At the PBEsol level, AuGaS2 (I-42d) (remark: without LO-TO splitting) shows a highest zone-center phonon of 347 cm-1.
According to r2SCAN+rVV10, SnBi2Te4 (No. 166) has a lowest optical phonon at the zone centre (negative if imaginary) of 28.78 cm⁻¹.
According to RPA@r2SCAN, BiTaO4 (No. 8) has a formation energy of -2.29 eV/atom.
According to HSE06, Ta2VCo3 (No. 166) has a volume of 12.8 Å³/atom.
According to rMS-RPBEl, Mo2WB6 (No. 166) has a density of states within about 0.2 eV of the Fermi level of 0.356 states/eV per atom.
At the HSE06 level, Mg2CdZn2S5 (No. 119) shows a calculated smallest direct gap of 3.249 eV.
At the r2SCAN level, MgSc3Co2 (No. 123) shows a spin polarisation near the Fermi level of 46.89 %.
At the PBEsol level, Cs2CaMgAs2 (No. 115) shows a shear modulus (Hill average) of 13.95 GPa, a Young's modulus (Hill average) of 34.71 GPa, an elastic constant C11 of 49.50 GPa, an elastic constant C12 of 12.01 GPa and an elastic constant C13 of 13.47 GPa.
At the vdW-DF3-opt2 level, AlB2-type NbB2 (P6/mmm) (remark: without LO-TO splitting) shows a highest zone-center phonon of 792 cm-1.
At the r2SCAN level, Na2InLaIBr5 (No. 1) shows a calculated smallest direct gap of 3.075 eV.
According to SCAN0, CsNaGe2H6 (No. 6) has a calculated band gap of 3.87 eV.
At the PBEsol level, MgZr3N (No. 47) (at 8 GPa) shows a volume of 17.4 Å³/atom.
According to r2SCAN, RuNi3Ge2 (No. 99) has a formation energy of -0.19 eV/atom.
According to r2SCAN, CsYS2O8 (No. 164) has a volume of 18.5 Å³/atom.
According to r2SCAN, K2Na2TiTe4 (No. 21) (remark: without LO-TO splitting) has a highest zone-center phonon of 288 cm-1.
At the PET-OMAD-S (machine-learned potential) level, TiAuZnIn (F-43m) shows an elastic constant C11 of 102.1 GPa, an elastic constant C12 of 122.4 GPa and an elastic constant C44 of 45.98 GPa.